DFT results

| Crystal | Symmetry | System | Functional | Remark | Mean magnitude of the group velocity on the Fermi surface [10⁵ m/s] |
|---|---|---|---|---|---|
| IrPt3 | Pm-3m | using the IrRh3 cell parameters | AM05 | doubtful | 4.050 |
| ordered Mg0.5Zn0.5Ag | P4/mmm | - | r²SCAN | doubtful | 13.23 |
| Hf2ZrRh | P4/mmm | - | r²SCAN | doubtful | 3.186 |
| HfAgGa2 | P4/mmm | using the NbAgGa2 cell parameters | SCAN | doubtful | 7.658 |